Task: estimate the PBE0-D3(BJ) on r²SCAN+rVV10 geometries result for one H2 molecule in HfAl<sub>2</sub>O<sub>5</sub> in non-crystalline form (bottleneck geometry for a single cell: centre to nearest atom of the empty glass 1.61 Å, shortest guest–glass separation H···O 1.74 Å) (remark: not checked against measurements; a learned potential made the glass; bonds of the glass change; for the intact gas, which may also react with the glass; one of the path's saddles is unconfirmed, so the barrier may be too low).
Answer: permeation barrier (highest point on the lowest-barrier path through the glass, relative to the free gas) 2.10 eV and bottleneck energy of the easiest diffusion path through the glass, relative to the most stable site 1.92 eV

Task: estimate the DD-PBE0 on HSE06 geometries result for a Fe<sub>Si</sub> center in zinc blende SiGe (space group #216) (an ordered alloy, charge -2, spin 2, about Td symmetry, nucleus: Si with 4 Ge at 2.39 to 2.41 Å, 7.87 Å from the atom with the most spin, mean of 12 alike) (remark: the isotropic part lacks core polarization).
Answer: isotropic hyperfine interaction with the ²⁹Si nucleus -1.30 MHz and ²⁹Si anisotropic hyperfine parameter b (with A∥ = a + 2b) -0.32 MHz